| crystal | space group | case | lab value | functional | calculated E_g [eV] |
|---|---|---|---|---|---|
| manganese silver indium telluride (MnAgIn2Te4) | I-42m | (001) in-plane biaxial strain of +3% | - | HSEsol | 0.00 |
| C12H10Br2ZnN2O4 | P-1 | lattice parameters set to C12H10Cl2ZnN2O4 values | - | vdW-DF3-opt1 | 1.63 |
| intermetallic Sc5FeAg4 | P4/mmm | - | - | HSE | 0.00 |
| Au2InSn | Pm | Pm order with 0% unlike pairs | - | DFT-LDA | 0.00 |
| C7H5Br2NO2 | P-1 | +3% axial strain in the [001] direction | - | HSE06+D3(BJ) | 3.75 |
| cesium calcium tin oxide (Cs2CaSnO4) | P2/m | - | - | TM | 2.08 |
| K3In2Br5 | I4/mmm | - | - | GGA-PBEsol | 1.56 |
| Au4AgSn | Cmmm | - | - | HSE | 0.00 |
| ZrSnS2Se2 | Cm | +3% biaxial strain in the (010) plane | - | r2SCANh | 0.50 |
| Rb2TeSeS4 | P1 | -2.4% axial strain in the [001] direction | - | HSE | 2.08 |
| cubic perovskite ZnKF3 | - | biaxially strained by +2.4% in the (110) plane, cell otherwise fixed | - | GW (G0W0@PBE) | 7.31 |
| potassium aluminum telluride (KAlTe2) | P42/m | (001) in-plane biaxial strain of -3% | - | GW (G0W0@r2SCAN) | 3.62 |
| Ag2SnSe3 | Cmc21 | -4.5% biaxial strain in the (001) plane | unstrained Ag2SnSe3 (phase not stated): band gap 0.81 eV (293 K, photoelectric measurements) | GGA-PBEsol | 0.00 |
| iron palladium fluoride (FePdF6) | R-3 | - | - | SCAN | 0.00 |
| PbHgSeTe | R3m | - | - | PBEsol0 | 0.95 |
| platinum zinc germanide (Pt2ZnGe2) | P-3m1 | - | - | HSE03 | 0.00 |